Cd4Mg3ZnO8 (P1) by DFT (LDA) (remark: doubtful: it includes the strain energy of another functional's geometry) => energy of mixing from CdZnO2 and CdMgO2 in the Cm structure 0.045 meV/atom